Calculated properties

crystal & space group & case & functional & remark & result & experimental value \\
\hline
(100)-oriented tetragonal GaAlP2 surface & P-4m2, no. 115 & 9.7-Å-thick slab & GGA-PBEsol & doubtful: it includes the strain energy of another functional's geometry & surface energy 1.0 J/m² & - \\
(10-10)-oriented trigonal AuAgSn2 surface & P-3m1, no. 164 & 14.9-Å-thick slab & DFT-LDA & - & density of states within about 0.2 eV of the Fermi level 0.415 states/eV per atom & - \\
(0001)-oriented hexagonal RbMo3Te3 surface & P6_3/m, no. 176 & 11.4-Å-thick slab & PET-OMAD-S (machine-learned potential) & - & surface energy 0.8 J/m² & - \\
(110)-oriented cubic LiI surface & Fm-3m, no. 225 & 17.0-Å-thick slab & PBEsol+D3 & - & ionization potential 5.5 eV & LiI (Fm-3m): ionisation energy 7.3 eV (photoemission threshold) \\
MgCdZnTe3 & P3m1 & - & GGA-PBE & - & lattice constant a 4.551 Å; lattice constant c 11.18 Å; density 4.843 g/cm³; mean distance to the nearest neighbour 2.755 Å; shortest distance between two atoms 2.677 Å & - \\
hexagonal Mo3CrN4 & P-6m2, no. 187 & Cu-on-Cr substitution, sublattice concentration 1/4 & r2SCAN meta-GGA & - & substitution energy 2.2 eV & - \\
monoclinic Mg2TiSn3O10 & Cm, no. 8 & - & rigid-ion Morse (force field) & - & volume 13 Å³ per atom & - \\
orthorhombic InGa3P2Sb2 & Fmm2, no. 42 & - & r2SCAN meta-GGA & doubtful: it includes the strain energy of another functional's geometry & energy of mixing from In2PSb and Ga2PSb in the P-4m2 structure 10.85 meV/atom & - \\
TaWMo2Se8 & Pmm2 & - & optB88-vdW & doubtful & density of states within about 0.4 eV of the Fermi level 0.272 states/eV per atom & - \\
(110)-oriented bct In surface & - & 21.9-Å-thick slab & GGA-PBE & - & theoretical band gap 0.0 eV & bulk In (I4/mmm): band gap 0 eV (a metal, no gap) \\
Ga2Te3 & Cc & (010) surface, 19.3 Å film & GGA-PBE & - & electron affinity 4.3 eV & - \\
Bi4SeS5 & Pm & sheet, 2 layers & HSE06@PBE & doubtful & ionization potential 6.0 eV & - \\
tetragonal Al3As2Sb & I-4m2, no. 119 & - & DFT-LDA & - & theoretical band gap 1.2 eV & - \\
(11-20)-oriented rhombohedral VTaC2 surface & R-3m, no. 166 & 6.2-Å-thick slab & GGA-PBE & - & mean distance to the nearest neighbour 2.028 Å; distance between the film's outermost nuclei 4.621 Å; shortest distance between two atoms 1.941 Å & - \\
rhombohedral LiOsO3 & R-3c, no. 167 & Bi-on-Os substitution, sublattice concentration 1/8 & DFT-LDA & - & density of states within about 0.4 eV of the Fermi level 0.544 states/eV per atom & - \\
HfNbS4 & P2/m & sheet, 1 layer & PBE+D3(BJ) & - & energy of formation -1.3 eV per atom & - \\